Compound	Case	Method	Remark	Base-10 logarithm of the TiN(100)-to-Si$_3$N$_4$ uptake rate ratio at 250 °C	Base-10 logarithm of the TiN(100)-to-Si$_3$N$_4$ uptake rate ratio at 400 °C
pristine TiN(100) compared to amorphous Si$_3$N$_4$ bearing NH$_2$ (4.3 nm⁻²) and NH (4.3 nm⁻²)	initial uptake of SiH2I2 with no inhibitor, precursor at 10 Pa	transition-state theory on r²SCAN+rVV10 (no better than guessing on published processes)	this method missed its lab check on sticking probabilities; first steps on ideal surfaces, not a film's selectivity; one patch of a glass that a learned potential made; the slab has a lower form; this approach missed its lab check on selectivity; uptake on TiN(100) may be too high	1.6	2.5